Compound	Case	Method	Remark	mol. frac. at temp. where VP is 1 Torr
gaseous Hf2(acac)2(OiPr)6 in the saturated vapor over solid Hf2(acac)2(OiPr)6	molecular crystal, space group P-1, 1 formula unit per primitive cell, hypothetical packing copied from the Zr analogue	PBE0-D4//rev-vdW-DF2	the same calculation in rev-vdW-DF2 missed its lab check on differences between like compounds; melting and decomposition are ignored; this method overstates metal-organics' vapor pressures, on average over tenfold	1